* subsurface interstitial N under the Ir(111) surface, the most weakly bound atom of an adsorbed layer of 10.3 N atoms/nm² (6 per cell), with the others left on the surface, most stable site up to 2.15 Å deep: BEEF-vdW on rescaled rev-vdW-DF2 geometries (remark: the same calculation in rev-vdW-DF2 missed its lab check on pure metals; reference state: metastable, as a structure with two adatoms bonded lies lower) energy relative to adsorbed N 0.82 eV
* interstitial nitrogen just below the Ni/Si-terminated (111) surface of NiSi, axes b < a < c, the most weakly bound atom of an adsorbed layer of 10.4 N atoms/nm² (8 per cell), with the others left on the surface, most stable site up to 2.15 Å deep: r²SCAN+rVV10 on rescaled rev-vdW-DF2 geometries (remark: the same calculation in rev-vdW-DF2 missed its lab check on pure metals; a whole plane shifted sideways, so it may depend on the slab's size; metastable, as a structure with a displaced host atom lies lower) energy relative to adsorbed N 0.42 eV
* N absorbed interstitially just under the (110) surface of Mo, the most weakly bound atom of an adsorbed layer of 5.3 N atoms/nm² (3 per cell), with the others left on the surface, most stable site up to 2.15 Å deep: RPBE on rescaled rev-vdW-DF2 geometries (remark: the same calculation in rev-vdW-DF2 missed its lab check on pure metals) energy relative to adsorbed N 1.55 eV